First-principles data

amorphous oxide of In and Zn in the atomic ratio 1:2, Zn atom (bonded to 5 O; to 4 O without the defect; 2.74 Å from the defect) at interstitial H (charge -1; as a hydroxyl; nearest metals Zn at 2.3 Å, Zn at 2.6 Å, Zn at 2.6 Å, Zn at 2.6 Å and Zn at 2.7 Å)
functional: LAK on r²SCAN geometries
remark: such values missed their lab check; a learned potential made the glass; it may ionize in a larger cell; metals trap two of the electrons, and in HSE06 such forms are almost never as stable as charge +1
QCC C_Q for Zn-67: 21.0 MHz

a-InGaZnO<sub>4</sub> (cooling rate 270 K/ps), O atom (bonded to 1 In and 2 Ga; 3.98 Å from the defect) at interstitial H (charge -1; as a hydroxyl; nearest metals Zn at 2.1 Å, Ga at 2.3 Å, Ga at 2.5 Å, In at 2.9 Å and In at 3.2 Å)
functional: LAK on r²SCAN geometries
remark: such values missed their lab check; a learned potential made the glass; metals trap two of the electrons, and in HSE06 such forms are almost never as stable as charge +1; includes a lasting rearrangement of the glass; the sign means little, as η is near 1
C_Q (e²qQ/h) of ¹⁷O: -3.88 MHz